DFT results

Formula	Method	Remark	Segregation energy from the same defect in bulk CuAl2 (negative if bound) [eV]
diffusion of the Al self-interstitial along the metastable form of the Σ5 (310)[001] symmetric tilt grain boundary in θ-CuAl2	PBEsol	not checked against measurements; metastable, as the host can rebuild around the defect; the defect's lowest form includes an antisite, and might come apart	-1.39